Computed values

formula & case & functional & remark & result \\
\hline
In-Zn-O in the amorphous phase (In:Zn at. ratio 2:1) & In atom (bonded to 5 O; 2.19 Å from the defect) at an O vacancy (charge +2; the missing O was bonded to 2 In and 2 Zn; nearest metals Zn at 2.0 Å, In at 2.2 Å, Zn at 2.3 Å, In at 2.4 Å and In at 3.6 Å) & r2SCAN meta-GGA & such values missed their lab check, which had only other elements; a learned potential made the glass; includes a lasting rearrangement of the glass & C_Q (e²qQ/h) of ¹¹⁵In 154 MHz; quadrupolar asymmetry parameter η_Q 0.81 \\
In-Zn-O in the amorphous phase (In:Zn at. ratio 5:1) & In atom (bonded to 4 O; 2.79 Å from the defect) at interstitial H (charge -1; as a hydroxyl; nearest metals In at 2.4 Å, In at 2.7 Å, In at 2.8 Å, In at 2.8 Å and Zn at 3.2 Å) & LAK on r²SCAN geometries & such values missed their lab check, which had only other elements; a learned potential made the glass; it may ionize in a larger cell; metals trap two of the electrons, and in HSE06 such forms are almost never as stable as charge +1; includes a lasting rearrangement of the glass & C_Q (e²qQ/h) of ¹¹⁵In 414 MHz \\
a-In–Ga–Zn–O with cation ratio In:Ga:Zn = 3:2:1 & In atom (bonded to 6 O; 2.97 Å from the defect) at interstitial H (charge -1; as H on metal; nearest metals In at 1.8 Å, In at 1.9 Å, In at 2.7 Å, In at 3.0 Å and Zn at 3.2 Å) & LAK on r²SCAN geometries & such values missed their lab check, which had only other elements; a learned potential made the glass; usually not the lowest form at this charge & C_Q (e²qQ/h) of ¹¹⁵In 195 MHz \\